Calculated properties

Formula & Symmetry & System & Functional & Remark & Result \\
\hline
chlorine interstitial (Cl_i) in amorphous In$_{2}$O$_{3}$ & - & at a site where it rests at charge -1 as a chloride ion, with Cl bonded to In at 2.67 Å, In at 2.73 Å, In at 2.75 Å, In at 2.77 Å, In at 2.90 Å, Fermi level at the conduction band minimum, against ½Cl2 & r2SCAN & a learned potential made the glass; not checked against measurements; one site in one model & defect formation energy E^f[X^q] for q = -1 -0.17 eV \\
interstitial O in amorphous In-Zn-O with an In/Zn atomic ratio of 5/1 & - & at a site where it rests at charge 0 as a peroxide ion, with O bonded to In at 2.31 Å, In at 2.36 Å, In at 2.42 Å, and O bonded to Zn at 2.06 Å, In at 2.20 Å, In at 2.39 Å, Fermi level at the conduction band minimum, against ½O2 & DD-PBE0 & a learned potential made the glass; not checked against measurements, and a related check on crystals missed; one site in one model & defect formation energy E^f[X^q] for q = 0 0.45 eV; defect formation energy E^f[X^q] for q = -2 -0.73 eV \\
HfB2 & P6/mmm & neutral Hf vacancy, rich limits set by the pure elements or spontaneous vacancies, ignoring other compounds & RPBE on r2SCAN geometries & not checked against measurements; may not be converged with the cell's size & energy of formation at Hf-rich chemical potentials 4.33 eV; energy of formation at B-rich chemical potentials 1.39 eV \\
CHCHC(O)CHC(ads) on Ru(0001) & - & - & rev-vdW-DF2 & this method missed its lab check & E$_{form}$ (ref. CH$_{4}$(g), H$_{2}$O(g), H$_{2}$(g)) 4.44 eV \\